Computed values

BaSrPbSi3O9 [P-1] / r²SCAN / enthalpy of formation -2.95 eV/atom
cubic BiNi₂O₄ [Fd3̄m, #227] / r²SCAN / enthalpy of formation -1.10 eV/atom
Bi2O3 [Pa-3] / r²SCAN / enthalpy of formation -1.25 eV/atom [lab value: Bi2O3 (monoclinic, P21/c): formation enthalpy = -574 kJ/mol (298 K)]
tetragonal AuGaTe₂ [I4̄2d, #122] / HSE06 / enthalpy of formation -0.32 eV/atom
orthorhombic ZnTiN₂ [Pna2₁, #33] / r²SCAN / enthalpy of formation -1.06 eV/atom
Rb3NbO4 [Pnma], no spin / r2SCAN+U / enthalpy of formation -2.43 eV/atom
rhombohedral CO₂ [R3̄m, #166] / rev-vdW-DF2 / enthalpy of formation -1.35 eV/atom
hexagonal MoSi₂ [P6₂22, #180] / r2SCANh / enthalpy of formation -0.49 eV/atom [lab value: MoSi2 (tetragonal, I4/mmm): formation enthalpy = -131.8 kJ/mol (298 K)]